Simulation summary

compound & symmetry & case & method & remark & result \\
\hline
3R-MoS2 & R3m & Li on Mo's site & r2SCAN+rVV10 & this charge state isn't settled & Bader charge on Li for defect charge state q = -1 0.88 e; Bader charge on Li for defect charge state q = -2 0.88 e \\
sphalerite zinc telluride & - & Li at an interstitial site & r2SCAN+rVV10 & the guest may have taken a host atom's site; this charge state isn't settled & Bader charge on Li for defect charge state q = -1 0.86 e \\